Computed values

Formula, Space group, System, Method, Remark, Net spin on the atom (in its Voronoi cell) [electrons]
diamond cubic elemental silicon, Fd-3m, "Sc_{i}, charge 0, spin 3/2, about Td symmetry, nucleus: Si with 4 Si at 2.35 Å, 9.73 Å from the atom with the most spin, mean of 12 alike", PBEsol on HSE06 geometries, the ground state is unsure; sensitive to the k-mesh, 0.004
4H-carborundum, P63mc, "Cl_{C}-V_{Si} pair, 4H polytype, charge +1, spin 1, on the hexagonal site of Si and the quasi-cubic site of C, about Cs symmetry, nucleus: C with 3 Si at 1.83 to 1.84 Å, with the most spin, mean of 2 alike", r²SCAN on HSE06 geometries, -, 0.564